{"formula": "rutile-type cobalt(II) fluoride", "case": "neutral vacancy on the cobalt sublattice, 24-atom host supercell", "xc": "PBEsol", "net μ_spin per cell [μB]": 23, "largest local spin magnetic moment μ_spin [μB]": 2.803}
{"formula": "In4P3As", "sg": "P1", "case": "lead replacing indium (site 1 of 4), sublattice concentration 1/16", "xc": "PBE+rVV10L", "remark": "doubtful", "net μ_spin per cell [μB]": 0.297, "largest local spin magnetic moment μ_spin [μB]": 0.026}
{"formula": "alpha-PbO2-type GeO2", "sg": "Pbcn", "case": "Ag substituting for Ge, 25% Ag", "xc": "r2SCAN", "net μ_spin per cell [μB]": 1, "largest local spin magnetic moment μ_spin [μB]": 0.358}
{"formula": "GaSc3O6 (gallium scandium oxide)", "sg": "R-3", "case": "neutral vacancy on the gallium sublattice, 40-atom host supercell", "xc": "r²SCAN+D3(BJ)-ATM", "net μ_spin per cell [μB]": 3, "largest local spin magnetic moment μ_spin [μB]": 0.385}
{"formula": "ZnSiO3", "sg": "R32", "case": "neutral Zn vacancy, 40-atom cell", "xc": "PBE", "net μ_spin per cell [μB]": 1.96, "largest local spin magnetic moment μ_spin [μB]": 0.241}
{"formula": "rock-salt BaS", "sg": "Fm-3m", "case": "N substituting for S, 6.25% N", "xc": "PBEsol", "net μ_spin per cell [μB]": 1, "largest local spin magnetic moment μ_spin [μB]": 0.960}
{"formula": "Ba2SrTi3O9", "sg": "Pm", "case": "neutral O vacancy (site 1 of 9), 30-atom cell", "xc": "r²SCAN+D3(BJ)-ATM", "remark": "doubtful: the moment doesn't fit the electron count, so bands are partly filled on this k-mesh", "net μ_spin per cell [μB]": 1.647, "largest local spin magnetic moment μ_spin [μB]": 0.201}
{"formula": "matlockite-type barium hydride chloride", "case": "neutral hydrogen self-interstitial, 24-atom host supercell", "xc": "PBEsol", "net μ_spin per cell [μB]": 1, "largest local spin magnetic moment μ_spin [μB]": 0.054}
{"formula": "SnSi3C4", "sg": "P3m1", "case": "neutral vacancy on the silicon sublattice (site 2 of 3), 32-atom supercell, -1.5% in-plane biaxial strain, (0001)-oriented in the ordered crystal's frame", "xc": "PBE+D3(BJ)", "remark": "doubtful", "net μ_spin per cell [μB]": 0.311, "largest local spin magnetic moment μ_spin [μB]": 0.049}
{"formula": "Sr3AsCl3", "sg": "Pm-3m", "case": "neutral vacancy on the chlorine sublattice, 28-atom host supercell", "xc": "PBEsol", "net μ_spin per cell [μB]": 1, "largest local spin magnetic moment μ_spin [μB]": 0.026}
{"formula": "Ge3SiO8", "sg": "P2", "case": "neutral fluorine interstitial defect, 24-atom host supercell", "xc": "RPBE", "net μ_spin per cell [μB]": 1, "largest local spin magnetic moment μ_spin [μB]": 0.506}
{"formula": "wolframite-type ScTaO4", "sg": "P2/c", "case": "neutral Ta-on-Sc antisite, 24-atom cell", "xc": "LDA", "remark": "doubtful: the moment doesn't fit the electron count, so bands are partly filled on this k-mesh", "net μ_spin per cell [μB]": 1.818, "largest local spin magnetic moment μ_spin [μB]": 0.730}